DFT results

r²SCAN+D3(BJ) predicts that HgI (P63mc) (remark: doubtful) has a density of states within about 0.2 eV of the Fermi energy of 0.410 states/eV per atom and a ⟨v_F⟩ of 3.391 10⁵ m/s.